compound, symmetry, method, remark, result
GaInS2Te2Zn, "C2, No. 5", DFT-HSE06, -, computed band-gap energy 1.81 eV
Br6Fe2Tl, "C2, No. 5", r²SCAN+U+rVV10, -, number of electrons in occupied 6s states per Tl atom 2.0; centre of gravity of the occupied Tl 6s states with respect to the top of the valence band -3.50 eV; number of electrons in occupied 6p states per Tl atom 0.8; number of electrons in occupied 3d states per Fe atom 6.1; centre of gravity of the occupied Fe 3d states with respect to the top of the valence band -4.74 eV; number of electrons in occupied 4p states per Br atom 5.5
PdRh2Sc3Sn3, "P-62m, No. 189", DFT-r2SCAN, "metallic, and in good metals electrons carry most of the heat", "B/G 2.40; compressional wave velocity 4.93 km s⁻¹; shear wave velocity 2.55 km s⁻¹; average sound velocity 2.85 km s⁻¹; ΘD 319 K; κph,min 0.79 W m-1 K-1"
AsGaNa, "C2/m, No. 12", DFT-r2SCAN, -, nearest-neighbour Ga–Ga distance 2.50 angstrom; Ga–As nearest-neighbor distance 2.52 angstrom; Na–As nearest-neighbor distance 2.93 angstrom